DFT results

bcc-Mo Σ11[1-10](332) STGB with Sc impurities, number of solute atoms per unit GB area = 1.07 nm⁻²
functional: RPBE
remark: the same calculation in r2SCAN missed its lab check
lowest segregation energy E_seg,min with respect to the most stable solute site in bulk Mo (negative if bound): -0.52 eV